Q: What does SG4 give for Mg2Y2Cu (space group C2/c)?
A: The electronic DOS in a window of about ±0.4 eV centered on the Fermi energy is 0.886 states/eV per atom.

Q: What does DFT (PBEsol) give for Ni5 Pd1 Ti2 (space group I4/mmm, tetragonal) (remark: doubtful: the average over energy may be far from the value at the Fermi level itself, and can even change the other way)?
A: The electronic DOS in a window of about ±0.4 eV centered on the Fermi energy is 0.821 states/eV per atom.

Q: What does r²SCAN-L give for neutral Mo on the Hf site in Hf1 Mo4 Sc1 (space group F-43m, cubic) (24-atom cell)?
A: The electronic DOS in a window of about ±0.4 eV centered on the Fermi energy is 0.717 states/eV per atom.

Q: What does r2SCAN meta-GGA give for a neutral Rh vacancy defect in Al5 Rh1 Ti1 (space group P4/mmm, tetragonal) (28-atom cell)?
A: The electronic DOS in a window of about ±0.4 eV centered on the Fermi energy is 0.400 states/eV per atom.

Task: estimate the r2SCAN meta-GGA result for Ti substituting for Mn in Ir3 La2 Mn1 P4 (space group P-4m2, tetragonal) (1 in 4).
Answer: electronic DOS in a window of about ±0.4 eV centered on the Fermi energy 0.376 states/eV per atom, spin polarization around the Fermi energy 7.62 %, total spin magnetic moment of the cell 10.87 μB and max. atomic spin moment ms 3.750 μB

Task: estimate the HISS result for neutral La on the Rh site (site 2 of 3) in Ag1 La2 Rh4 Sb3 (space group P-4m2, tetragonal) (30-atom cell) (remark: doubtful: the average over energy may be far from the value at the Fermi level itself, and can even change the other way).
Answer: electronic DOS in a window of about ±0.4 eV centered on the Fermi energy 0.370 states/eV per atom

Q: What does BEEF-vdW give for a neutral Zr vacancy defect (site 2 of 2) in C2 Se1 Sn1 Zr4 (space group P-6m2, hexagonal) (32-atom cell) (remark: doubtful)?
A: The electronic DOS in a window of about ±0.4 eV centered on the Fermi energy is 0.300 states/eV per atom.

Q: What does TM give for Ga substituting for Si (site 3 of 3) in Sr2MnPt3Si4 (space group P-4m2) (25% Ga)?
A: The electronic DOS in a window of about ±0.4 eV centered on the Fermi energy is 0.522 states/eV per atom, the spin polarization around the Fermi energy is -6.04 %, the total spin magnetic moment of the cell is 2.937 μB and the max. atomic spin moment ms is 3.276 μB.